Calculated properties

tetragonal MgHgZn2Se4 (space group P-4m2)
functional: PBEsol
elastic modulus C13: 48.55 GPa
elastic modulus C33: 74.19 GPa
elastic modulus C44: 27.59 GPa
Poisson's ratio νH in the Hill approximation: 0.342
longitudinal sound velocity vl (polycrystalline): 3.848 km s⁻¹
transverse acoustic velocity vT in polycrystalline form: 1.888 km s⁻¹

tetragonal Ir2RhCu (space group P4mm)
functional: PBEsol
elastic modulus C13: 214.5 GPa
elastic modulus C33: 362.1 GPa
elastic modulus C44: 186.4 GPa
direction-averaged ωp: 6.454 eV
intraband plasma energy for polarisation parallel to the basal plane: 6.785 eV
c-axis Drude plasma frequency: 5.734 eV

LaYCu2O2Te2 (space group P4mm)
functional: PBEsol
elastic modulus C13: 55.83 GPa
elastic modulus C33: 92.66 GPa
elastic modulus C44: 4.98 GPa
Poisson's ratio νH in the Hill approximation: 0.390

tetragonal RbNaLi2S2 (space group P4mm)
functional: PBEsol
elastic modulus C13: 16.44 GPa
elastic modulus C33: 31.37 GPa
elastic modulus C44: 8.71 GPa
Poisson's ratio νH in the Hill approximation: 0.266
longitudinal sound velocity vl (polycrystalline): 4.246 km s⁻¹
transverse acoustic velocity vT in polycrystalline form: 2.398 km s⁻¹